Simulation summary

Task: estimate the r2SCAN+rVV10 result for Mo_4/β-Si$_3$N$_4$(10-10) with surface NH$_2$ and NH densities of 4.5 and 4.5 nm⁻², respectively (unreacted with the surface) (remark: this method missed its lab check; may include a change of the surface itself; rests on an intact structure that is metastable against reacting with the surface).
Answer: energy of the heaped or upright form less the flat-lying form -0.19 eV

Q: What does r2SCAN+rVV10 give for Ag_6 supported on CH$_3$-passivated Si(111), every top-layer Si atom capped by a single CH$_3$ (unreacted with the surface) (remark: this method missed its lab check; may include a change of the surface itself)?
A: The energy of the heaped or upright form less the flat-lying form is 0.06 eV.

Q: What does DFT-PBEsol give for Cu_3 cluster on the clean MgO(100) surface (unreacted with the surface) (remark: the same calculation in r2SCAN+rVV10 missed its lab check; the flat form isn't level)?
A: The energy of the heaped or upright form less the flat-lying form is -0.26 eV.

Q: What does r2SCAN+rVV10 give for 5-atom Fe nucleus on a Ru(0001) substrate (unreacted with the surface) (remark: this method missed its lab check; the program warned about an electronic state; its magnetic state differs between methods)?
A: The energy of the heaped or upright form less the flat-lying form is 1.21 eV.

Q: What does r2SCAN+rVV10 give for copper cluster (6 atoms) on SiO$_2$ (α-cristobalite, (101) surface, 4.9 Si-H per nm²) (unreacted with the surface) (remark: this method missed its lab check; rests on an intact structure that is metastable against reacting with the surface; the flat form isn't level)?
A: The energy of the heaped or upright form less the flat-lying form is -1.02 eV.

Q: What does DFT-PBEsol give for the Ta cluster of 4 atoms on the hydroxylated α-Al$_2$O$_3$(0001) surface, with 15.3 bridging OH per nm² (unreacted with the surface) (remark: the same calculation in r2SCAN+rVV10 missed its lab check; rests on an intact structure that is metastable against reacting with the surface; the flat form isn't level)?
A: The energy of the heaped or upright form less the flat-lying form is -0.52 eV.

Q: What does rev-vdW-DF2 give for a 6-atom W cluster on the bare m-HfO$_2$(-111) surface (unreacted with the surface) (remark: the same calculation in r2SCAN+rVV10 missed its lab check; the program warned about an electronic state)?
A: The energy of the heaped or upright form less the flat-lying form is -1.38 eV.

Task: estimate the r2SCAN+rVV10 result for Co_4 on clean Ta-terminated θ-TaN(0001) (unreacted with the surface) (remark: this method missed its lab check; the program warned about an electronic state; the slab's magnetism may be an artefact; its magnetic state differs between methods).
Answer: energy of the heaped or upright form less the flat-lying form 1.56 eV

Task: estimate the RPBE result for Mo_4 cluster on the clean TiC(100) surface (unreacted with the surface) (remark: the same calculation in r2SCAN+rVV10 missed its lab check).
Answer: energy of the heaped or upright form less the flat-lying form 2.62 eV

Q: What does r2SCAN+rVV10 give for W_2 adsorbed on NH-for-N substituted TiN(111) (the next N layer fully replaced by NH) (unreacted with the surface) (remark: this method missed its lab check; rests on an intact structure that is metastable against reacting with the surface; an idealized termination)?
A: The energy of the heaped or upright form less the flat-lying form is 1.12 eV.

Q: What does r2SCAN+rVV10 give for In_5 cluster supported on a WSe$_2$ monolayer (unreacted with the surface) (remark: this method missed its lab check; a larger cell may hold a lower, longer shape)?
A: The energy of the heaped or upright form less the flat-lying form is 0.00 eV.

Task: estimate the RPBE result for 5-atom Sn nucleus on a Ti(0001) substrate (unreacted with the surface) (remark: the same calculation in r2SCAN+rVV10 missed its lab check; the slab's magnetism may be an artefact).
Answer: energy of the heaped or upright form less the flat-lying form 0.54 eV

Q: What does r2SCAN+rVV10 give for a 6-atom Ir cluster on Ag(111) (unreacted with the surface) (remark: this method missed its lab check)?
A: The energy of the heaped or upright form less the flat-lying form is 0.69 eV.

Q: What does r2SCAN+rVV10 give for 6-atom Mo nucleus on a Ta(110) substrate (unreacted with the surface) (remark: this method missed its lab check)?
A: The energy of the heaped or upright form less the flat-lying form is 1.54 eV.

Q: What does rev-vdW-DF2 give for Cu_2 on clean rutile TiO$_2$(110) (unreacted with the surface) (remark: the same calculation in r2SCAN+rVV10 missed its lab check; the heaped form may be barely stable, or a saddle; depends on the slab's thickness)?
A: The energy of the heaped or upright form less the flat-lying form is 1.02 eV.

Q: What does r2SCAN+rVV10 give for a 3-atom Al cluster on Al(111) (unreacted with the surface) (remark: this method missed its lab check)?
A: The energy of the heaped or upright form less the flat-lying form is 1.22 eV.